Computed values

Bi2MoTi5 (No. 139) by r2SCAN => Ti 3d orbital occupancy per atom 3.0, occupied Ti 3d band center relative to the Fermi level -1.38 eV, Mo 4d orbital occupancy per atom 5.5, occupied Mo 4d band center relative to the Fermi level -1.85 eV, Bi 6s orbital occupancy per atom 1.6, occupied Bi 6s band center relative to the Fermi level -12.03 eV
ZnRuNiZr (No. 47) by r2SCAN => Zr 4d orbital occupancy per atom 3.2, occupied Zr 4d band center relative to the Fermi level -3.12 eV, Ni 3d orbital occupancy per atom 8.9, occupied Ni 3d band center relative to the Fermi level -2.17 eV, Ru 4d orbital occupancy per atom 7.6, occupied Ru 4d band center relative to the Fermi level -2.53 eV
PtLaBaTe3 (No. 63) by r²SCAN+rVV10 => Ba 5p orbital occupancy per atom 6.0, occupied Ba 5p band center relative to the Fermi level -13.49 eV, La 5d orbital occupancy per atom 2.1, La 4f orbital occupancy per atom 0.2, occupied La 4f band center relative to the Fermi level -1.31 eV, Pt 5d orbital occupancy per atom 9.2
ZrY2Ge2 (No. 127) by r2SCAN => Y 4d orbital occupancy per atom 2.1, occupied Y 4d band center relative to the Fermi level -1.93 eV, Zr 4d orbital occupancy per atom 3.0, occupied Zr 4d band center relative to the Fermi level -1.28 eV, Ge 4s orbital occupancy per atom 1.3, occupied Ge 4s band center relative to the Fermi level -8.60 eV